Calculated properties

Calculations on the fifth transition state in the aqueous cleavage of the Si-N bond of Si(NH2)2-NH in the ring Si(NH2)2NH(SiH2NH)3 (a cluster model of silicon nitride) by HF with H3O⁺ (3 further explicit waters, etchant at 1 mol/L, its parts already together, associative path; at this point: Si-N breaks) with B3LYP-D4/C-PCM yield a Si-N distance (bond to the leaving group) of 2.888 Å and a magnitude of the imaginary frequency of 78 cm-1. With HSE06, we obtain for an O vacancy in the interfacial region between HfO2 and the Ga-terminated GaAs(001) substrate (1.1 Å into the amorphous HfO2 from interface 2, the lower cation-terminated (001) face of GaAs against HfO2, at a site bonded to 1 Ga + 2 Hf) (remark: one site in one model; shallow levels aren't counted; includes a wider rearrangement of the stack; the defect moves or rebonds away from this site; a lower structure may be missing) a stable charge across the gap of GaAs of 2 e. With RPBE ΔSCF on r2SCAN+rVV10 geometries, we obtain for a Cl atom (bonded to Ta) of intact adsorbed TaCl5 on bare RuAl (110) substrate (coverage 1.00 per nm²) (remark: not checked against measurements; at best metastable, as a reacted form is lower; a charge-transfer final state, so the main line may lie higher) a core-level Cl 2p3/2 binding-energy shift (relative to Cl bonded to Ta in gaseous TaCl5, a mean over 5 such atoms, after adding the adsorbate-free surface's work function) of -3.57 eV. With r2SCAN on PBEsol geometries, we obtain for random substitution of nitrogen by sulfur in TiN (titanium nitride) (Fm-3m, No. 225) (12.0 per 100 lattice sites, or 24% of the N sites) a rough share of the projected density of states at the Fermi level (on Ti) of 92 %, a rough share of the projected density of states at the Fermi level (on N) of 6 % and a rough share of the projected density of states at the Fermi level (on S) of 2 %. With rev-vdW-DF2//r2SCAN+rVV10, we obtain for the etch reaction 1/2 Sc2O3(s) + 3 H(Me2amd)(g) → Sc(Me2amd)3(g) + 1.5 H2O(g) (Me2amd = N,N'-dimethylacetamidinate) of bulk Sc2O3 (Ia-3) (remark: only r2SCAN+rVV10 has a lab check's verdict) an overall reaction energy per atom removed of 2.05 eV. With r2SCAN+rVV10, we obtain for P42/nmc tetragonal HfO2 containing 3.12% silicon and 3.12% tin on the metal sites (stress-free, one quasi-random Hf30SiSnO64 cell) (remark: this method missed its lab check; the tetragonal cell is distorted, and is tetragonal only on average) an energy relative to the polar Pca21 phase of 16.8 meV per formula unit. Calculations on GB diffusion of P in bcc Mo (along the Σ5(310)[001] STGB) with RPBE (remark: the same calculation in r2SCAN missed its lab check) yield an energy of the substitutional P above the most stable state of P there of 0.41 eV and an energy of the P interstitial or interstitialcy above the most stable state of P there of 0.00 eV. With rev-vdW-DF2//r2SCAN+rVV10, we obtain for the etch step *Ga + *OH + HBr(g) → *Ga-Br + H2O(g) (HBr turning OH into H2O; once the site has reacted with 1 HBr) on β-Ga2O3(010) surface without terminating groups (1.37 nm² cell) (remark: not checked against measurements; includes a rearrangement after desorption; the surface is metastable, as it has a lower form) a desorption energy of the gaseous product of 1.16 eV.